{"formula": "orthorhombic Ru2NiPtAl4", "sg": "Cmmm", "xc": "SevenNet-l3i5 (machine-learned potential)", "mixing energy relative to RuPtAl2 and RuNiAl2 in the P4/mmm structure [meV/atom]": -4.642}